{"formula": "NaCaAlH2F4", "sg": "P321", "xc": "r²SCAN+rVV10", "self-trapping energy E_ST of a hole [eV]": 1.05, "ε_STH − ε_VBM [eV]": 3.02}
{"formula": "MgNNa", "sg": "P4/nmm", "xc": "r²SCAN", "mass density [g cm⁻³]": 2.51, "energy of cohesion [eV per atom]": 2.97}
{"formula": "O₆Si₂V", "sg": "C2", "xc": "r²SCAN+U", "mass density [g cm⁻³]": 2.70, "energy above the convex hull of competing phases [meV/atom]": 93}
{"formula": "scheelite-type LuLF", "case": "(112) surface", "xc": "r²SCAN", "ionization energy [eV]": 8.69}
{"formula": "Fe₂MgTi₃Zn", "sg": "Cmmm", "case": "(010) surface", "xc": "r²SCAN", "work function φ [eV]": 3.04}
{"formula": "fluorite-type CoSi2", "sg": "Fm-3m", "case": "double counting: fixed, kelvin: 600, wavelength: 633", "xc": "r²SCAN+DMFT at 600 K with a fixed double counting", "paramagnetic gap from the DMFT optics calculation [eV]": 0.0}
{"formula": "GeO₈Th₃", "sg": "I4̄2m", "xc": "HSE", "average volume per atom [Å3/atom]": 14.1}
{"formula": "TaW₃", "sg": "Fm3̄m", "case": "(110) surface", "xc": "r²SCAN", "E_surf [J/m²]": 3.38}
{"formula": "Ge₂Mo₁₁Re₂", "sg": "I4/mmm", "xc": "r²SCAN", "bulk modulus B [GPa]": 262}
{"formula": "GeMnO₄", "sg": "P4/m", "xc": "r²SCAN", "formation enthalpy [eV per atom]": -1.87}
{"formula": "Ta3ReSb12O32", "sg": "P1", "xc": "r²SCAN", "magnetic moment per atom [μ_B/atom]": 0.00}
{"formula": "Zn2SnSiN4", "sg": "Pmn21", "xc": "HSE", "assured electron DOS mass m_de calculated with the HSE06 hybrid functional [mₑ]": 0.25, "minimum vertical separation between the two lowest conduction bands near the CBM (HSE06, up to 5 eV) [eV]": 1.95}
{"formula": "LiN₆Re₃", "sg": "P6₃/mcm", "case": "(0001) surface", "xc": "r²SCAN", "E_surf [J/m²]": 0.38}
{"formula": "Mo₂O₈PbSr", "sg": "I4̄", "xc": "G0W0 with spin-orbit coupling", "calculated E_gap [eV]": 4.72}
{"formula": "AlBiO₃", "sg": "P2₁/c", "expt.": "AlBiO3 (perovskite, R3c): density = 8.201 g/cm³ (from unit-cell volume)", "xc": "r²SCAN+rVV10", "mass density [g cm⁻³]": 6.57, "energy above the convex hull of competing phases [meV/atom]": 85, "energy of cohesion [eV per atom]": 5.25}
{"formula": "Ag2ZnCl4", "sg": "Pnma", "xc": "HSE", "calculated E_gap [eV]": 3.49}
{"formula": "AlF₂H₂N", "sg": "Cc", "xc": "vdW-DF3-opt2", "mass density [g cm⁻³]": 2.75}
{"formula": "BaF₇Nb", "sg": "Pa3̄", "case": "(110) surface", "xc": "r²SCAN", "E_surf [J/m²]": 0.36}
{"formula": "AsMgRb", "sg": "P4/nmm", "case": "Li dopant on a Mg site", "xc": "the study of a defect (r²SCAN, against HSE06's band edges, with one trapped carrier's self-interaction removed)", "ΔH_f of the defect at E_F = E_VBM + E_g/2 in its most favorable growth limit [eV]": 0.07}
{"formula": "AlGa₂Ni₃", "sg": "P1", "xc": "r²SCAN", "mass density [g cm⁻³]": 7.81, "energy above the convex hull of competing phases [meV/atom]": 16, "energy of cohesion [eV per atom]": 4.35, "N(E_F) [per eV per atom]": 0.32}
{"formula": "LaCoO3", "sg": "P21/m", "expt.": "LaCoO3 (R-3c): Young's modulus = 83 GPa (ceramic)", "xc": "r²SCAN", "shear modulus μ [GPa]": 54, "Young's modulus E [GPa]": 146}
{"formula": "Ge₁₉Si₁₂Sn", "sg": "I4̄3m", "case": "(411) surface", "xc": "r²SCAN", "remark": "may be polar", "E_surf [J/m²]": 1.28}
{"formula": "Ba₄Na₃O₂", "sg": "P4₂/mnm", "xc": "r²SCAN", "remark": "the magnetic order is undecided", "maximum on-site magnetic moment [μB]": 0.02, "magnetization [T]": 0.01, "modulus of the electron spin polarization P(E_F) [%]": 1}
{"formula": "Be₂CdHgTe₄", "sg": "I4̄", "xc": "r²SCAN", "shear modulus μ [GPa]": 25, "Young's modulus E [GPa]": 63}